Computed values

crystal & space group & system & theory & remark & result \\
\hline
RuAl & Pm-3m & in compression along [111], other stresses relaxed & DFT-PBEsol & past the first instability in r2SCAN & compressive load per unit instantaneous area at 24% axial shortening 237.7 GPa; compressive load per unit instantaneous area at 26% axial shortening 285.3 GPa; compressive load per unit instantaneous area at 28% axial shortening 343.8 GPa; compressive load per unit instantaneous area at 30% axial shortening 415.1 GPa \\
gas-phase dissociative ionization e⁻ + AlMe(OSiMe3) → Al(OSiMe3)⁺ + CH3 + 2 e⁻ & - & - & ωB97M-V//ωB97X-D3(BJ) & not checked against measurements & thermodynamic threshold (T = 0 K) 9.89 eV \\
gas-phase dissociation Ta(NtBu)H → Ta(NtBu) + H & - & - & CCSD(T)//ωB97X-D3(BJ) & not checked against measurements; a ground state's spin is unsure; lacks the spin-orbit correction & dissociation energy at 0 K 2.60 eV \\
5-layer stack of MoS2 in AbA CaC BcB CaC AcA stacking & - & stacking written from the bottom layer up, anion sites capitalized & r2SCAN+rVV10 & not checked against measurements & CBM energy at the K point referenced to the top-surface vacuum level -4.444 eV; layer-projected weight of the conduction band minimum (CBM) on layer 1 from the bottom 0.00 %; layer-projected weight of the conduction band minimum (CBM) on layer 2 from the bottom 0.00 %; layer-projected weight of the conduction band minimum (CBM) on layer 3 from the bottom 100 %; layer-projected weight of the conduction band minimum (CBM) on layer 4 from the bottom 0.00 %; layer-projected weight of the conduction band minimum (CBM) on layer 5 from the bottom 0.00 % \\
elemental silicon & Fd-3m, cubic & K interstitial at the Lomer dislocation, Burgers vector 1/2⟨110⟩, line along ⟨110⟩, glide plane (001), core structure: 5/7 ring, one defect per 15.4 Å of line & dielectric-dependent r2SCAN hybrid on r2SCAN geometries & the same calculation in r2SCAN missed its lab check; the crystal between the cell's cores is strongly sheared & binding energy to the dislocation in charge state +1 (positive = attractive) 3.64 eV \\
e + GeFI3 → I + GeFI2+ + 2e (dissociative ionization, gas phase) & - & - & r2SCAN-D4//ωB97X-D3(BJ) & not checked against measurements & thermodynamic threshold (T = 0 K) 10.48 eV \\
interstitial H near the a-SiO2/a-InGaZnO4 interface & - & depth of 1.0 Å in amorphous InGaZnO4 from interface 1, 1 O neighbor(s) in charge state +1, 2 Ga neighbor(s) in charge state -1 & TASK & one site in one model; one charge is only metastable; the glass itself may hold the carrier; the same calculation in HSE06 missed its lab check & Fermi level above the amorphous InGaZnO4 VBM at which charge states +1 and -1 have equal formation energy 2.76 eV \\
SiHCl2 adsorbed on the Cl-precovered Si-terminated C54-TiSi2(111) surface (10.3 Cl/nm²) & - & surface cell area 1.36 nm² & r2SCAN+rVV10//rev-vdW-DF2 & the same calculation in rev-vdW-DF2 missed its lab check on clean surfaces; the surface itself rearranges; the layer rearranges into a higher form than its reference, and a lower one may exist; an adsorbed state may be short-lived; the layer has a lower arrangement that the search missed; may include a further rebuilding of the surface & E_f [HCl(g)/SiH4(g)/H2(g) reference] -1.82 eV; weakening of adsorption relative to the clean surface (positive if weaker) 0.48 eV \\
defect-free O site near the all-amorphous interface of HfO2 on InGaZnO4 & - & 0.8 Å into the amorphous HfO2 from interface 1, total charge +1, reaction: O-H → H on another O, sought towards the channel's middle & DFT-r2SCAN & one path at one site in one model; the products have a lower arrangement; not checked against measurements & reverse reaction barrier 0.58 eV; total-energy change from initial to final state -0.39 eV \\
gas-phase dissociative attachment (e + CF3CF2CH3 → CH3 + C2F5⁻) & - & parent molecule: 1,1,1,2,2-pentafluoropropane & CCSD(T)//ωB97X-D3(BJ) & not checked against measurements & thermodynamic threshold (T = 0 K) 2.35 eV \\
beta-trisilicon tetranitride & - & Hf_Si center, charge 0, atom: N with 3 Si at 1.76 to 1.77 Å and 1 Hf at 2.85 Å, 2.8 Å from the defect & PBEsol ΔSCF on r2SCAN geometries & such values missed their lab check & N 1s XPS chemical shift vs. the equivalent site in the defect-free crystal 0.36 eV; ΔEB(N 1s) relative to the perfect-crystal N site average 0.45 eV \\
OH-terminated α-quartz SiO2(0001) (9.7 geminal silanols/nm²) & - & etch step (*O)2SiF2 + H2O(g) → (*O)SiF2(OH) + *OH (H2O breaking the Si-O back bond), 1.44 nm² surface cell & ωB97M-V//r2SCAN+rVV10 with a CCSD(T) cluster correction & not checked against measurements & reactant adsorption energy before reaction (negative means binding) -0.69 eV; E(product) − E(separated reactants) -0.23 eV \\
Sn at the Rh/α-Al2O3 coincidence phase boundary, (111) plane of Rh against the Al-terminated (0001) plane of α-Al2O3 & - & areal solute density 1/0.75 nm⁻², commensurate 3:1 surface cells, θ = 30°, ε(Al2O3) = -2.2%, -2.2% & DFT-r2SCAN & not checked against measurements; an idealized interface, with no sites tried inside the Al2O3; the cell's two interfaces act on each other across the thin layer; a lower structure may exist; a lower, rearranged form isn't counted; the host has moments that may be an artifact & E_seg,min (from a bulk Rh substitutional site, negative if bound) -0.28 eV \\
amorphous indium zinc oxide with an atomic In:Zn ratio of 1:3 & - & Zn atom (bonded to 3 O; to 4 O without the defect; 1.81 Å from the defect) at an O vacancy (charge 0; the missing O was bonded to 1 In and 3 Zn; nearest metals Zn at 1.6 Å, Zn at 1.8 Å, In at 1.9 Å, Zn at 3.1 Å and Zn at 3.2 Å) & DFT-r2SCAN & such values missed their lab check; a learned potential made the glass; it may ionize in a larger cell & ⁶⁷Zn NQCC (C_Q) -18.4 MHz; asymmetry parameter η of the electric field gradient tensor 0.72 \\
the reaction AlI2* + NiCl2* → AlClI2* + NiCl* on Al/Ni-terminated NiAl(110) & - & - & optB88-vdW//rev-vdW-DF2 & this method puts whole depositions too far uphill; a pose with a barely broken bond is lower & reaction energy with each species adsorbed separately -0.16 eV \\
non-crystalline InGaZnO4 with 6.9 surface OH groups per square nanometer & - & aniline adsorbed, A = 1.16 nm², P = 10 Pa & transition-state theory on HSE06-D3(BJ)//r2SCAN+rVV10 & not checked against measurements; one patch of a glass that a learned potential made; the slab has a lower form & base-10 logarithm of the equilibrium fractional coverage of the intact adsorbate at 250 °C, without reactions -3.7 \\